DFT results

## Ba3TaTi2O9 (P4/mmm), -4.5% uniaxial strain along [100]
GGA-PBE results
remark: doubtful
average DOS within approximately ±0.4 eV of the Fermi level: 0.193 states/eV per atom
spin polarisation of the electronic states near the Fermi level: 5.15 %

## Co1 Cu1 Pt2 (#160)
PET-OMat-S (machine-learned potential) results
lowest zone-centre optic mode frequency (negative when imaginary): 52.28 1/cm

## Al1 As3 In6 P4 (#160), -0.5% uniaxial strain parallel to [0001]
DFT-LDA results
strain energy: 0.214 meV atom⁻¹
uniaxial tensile stress (negative in compression): -0.542 GPa

## cadmium pyroantimonate (#227), +3% uniaxial strain parallel to [001]
GGA-PBEsol results
remark: doubtful: the differences between the cells may be largely numerical noise or rounding
conduction-band effective mass: 0.17 m_0

## T-phase bismuth ferrite, at 3 GPa
rev-vdW-DF2 results
ΔV/V_0: -3.343 %

## Cu2 S4 Zn1 Zr1 (#82)
revPBE results
ΔE_f: -0.78 eV per atom

## Ca2TiSiO6 (Fm-3m), +3% biaxial strain in the (001) plane
r²SCAN results
mass density: 3.951 g/cm³
mean nearest-neighbour distance: 1.971 Å
minimum first-shell distance around O: 1.737 Å
distance from O to its farthest first-shell neighbor: 1.987 Å
perpendicular strain ε_⊥ along the (001) normal: -1.920 %

## C8 Si5 Zr3 (#81), +1% (100) biaxial strain
MS2 results
hole conductivity effective mass (directional harmonic mean): 0.849 m_0
strain energy: 1.744 meV atom⁻¹
avg. in-plane stress (+ = tension): 2.337 GPa

## bismuth sodium titanate (#99)
GGA-PBEsol results
remark: doubtful: it relaxed to a cell whose proportions differ from the given one's by over 8%
hole conductivity effective mass (directional harmonic mean): 1.539 m_0

## Ga3NAs2 (P3m1)
GGA-PBEsol results
average DOS within approximately ±0.2 eV of the Fermi level: 0.097 states/eV per atom

## Al2 Ge1 O6 Sn1 (#146)
GGA-PBE results
ΔE_f: -2.01 eV per atom

## CdWMoO6 (P-421m)
rev-vdW-DF2 results
average DOS within approximately ±0.4 eV of the Fermi level: 0.410 states/eV per atom

## In1 N3 Sc1 Y1 (#107)
GGA-PBE results
c13: 114.4 GPa
c33: 237.2 GPa
c44: 111.4 GPa
isotropic Poisson ratio (VRH): 0.243
polycrystalline longitudinal elastic wave velocity v_l: 6.978 km/s
transverse wave speed c_T in a polycrystalline solid: 4.067 km/s

## Ru4GeSn3 (R3)
GGA-PBE results
V/N: 16.9 Å^3/atom

## tetragonal barium peroxide (#139)
vdW-DF-cx results
conduction-band effective mass: 0.54 m_0

## gallium(II) sulfide, freestanding sheet
GGA-PBEsol results
IP: 6.31 eV

## Pt1 Se6 Sn2 (#164), at 6 GPa
PBE+D3(BJ) results
V/N: 21.1 Å^3/atom

## Ba1 S3 Sr2 (#164)
GGA-PBEsol results
ΔE_f: -2.18 eV per atom

## Al2 As7 B3 Ga2 (#119), at 5 GPa
PBE+D3 results
hole conductivity effective mass (directional harmonic mean): 0.208 m_0

## AuScBr4 (C2/m)
DFT-LDA results
computed bandgap energy: 0.66 eV

## Al1 Nb1 Ru6 (#123), +1.2% (001) biaxial strain
r²SCAN results
average DOS within approximately ±0.2 eV of the Fermi level: 1.275 states/eV per atom
strain energy: 3.361 meV atom⁻¹
avg. in-plane stress (+ = tension): 3.015 GPa

## ordered Ge0.5Si2.5N4 (#82)
rev-vdW-DF2 results
conduction-band effective mass: 0.74 m_0

## Al2 N5 Sc2 Y1 (#160), -2% (0001) biaxial strain
PET-MAD-S 1.6+D3(BJ) (machine-learned potential) results
V/N: 10.2 Å^3/atom

## ScMoGa2 (Pmm2), +1% biaxial strain in the (001) plane
SCAN results
V/N: 17.1 Å^3/atom